Within rev-vdW-DF2//r2SCAN+rVV10, the reaction N-H* + SiH3Me → N-SiH2Me* + H2 (SiH3Me = methylsilane) on a-Si3N4 with 4.3 NH2/nm² and 4.3 NH/nm² (supercell area of 1.16 nm²) (remark: r2SCAN+rVV10 missed its lab check on barriers; its edge-sharing tetrahedra may be unusually reactive; one patch of a glass that a learned potential made; the slab has a lower form) is found to have a barrier height measured from the adsorbed state of 1.40 eV and a TS energy relative to separated reactants of 1.04 eV.

The reaction benzaldehyde → C7H5O* + H* (by C-H scission) on clean Mo(110) (supercell area of 1.12 nm²) was studied in rev-vdW-DF2//r2SCAN+rVV10 (remark: r2SCAN+rVV10 missed its lab check on barriers), where its barrier height measured from the adsorbed state equals 0.66 eV and its TS energy relative to separated reactants equals -3.55 eV.